{"compound": "3C-SiC(110)", "space_group": "F-43m, No. 216", "system": "9.3 Å slab, dangling bonds saturated with H", "method": "DFT (LDA)", "IP [eV]": 5.23}
{"compound": "Ga2TeS", "system": "freestanding sheet", "method": "HSE06@PBE", "remark": "doubtful", "IP [eV]": 5.90}
{"compound": "InGaN2", "space_group": "R3m", "system": "(11-20) surface, 8.5 Å film", "method": "vdW-DF-cx", "IP [eV]": 5.18}
{"compound": "Ga2Al2PAs3", "space_group": "R3m", "system": "(11-20) surface, 3.9 Å film", "method": "DFT (LDA)", "IP [eV]": 5.70}